Computed values

compound; system; method; remark; nearest Al neighbor distance of the Ru solute [angstrom]; nearest Cu neighbor distance of the Ru solute [angstrom]; Bader charge on the Ru solute atom [e]; Voronoi cell volume of the Ru solute [Å3]
Ru substituting for Al at the (112)[1-10] symmetric tilt grain boundary in θ-CuAl2; most stable site, one solute atom per 0.83 nm²; DFT (r2SCAN); a lower, rearranged form isn't counted; 2.52; 2.61; -3.58; 13.1